DFT results

## CsPt2Se3 (R-3m), on the lattice of CsPt2S3
LAK results
theoretical E$_{g}$^dir: 1.184 eV

## cubic LaAlO3 (Pm-3m), +2% uniaxial strain along [110], other dimensions held
PBE+D4 results
theoretical E$_{g}$^dir: 3.287 eV
experimental value: unstrained LaAlO3 (perovskite, R-3c): band gap 5.6 eV

## LiC (#142)
GLLB-SC results
theoretical E$_{g}$^dir: 5.771 eV

## PbSe, sheet, on the lattice of SnSe
DFT (r2SCAN) results
theoretical E$_{g}$^dir: 1.406 eV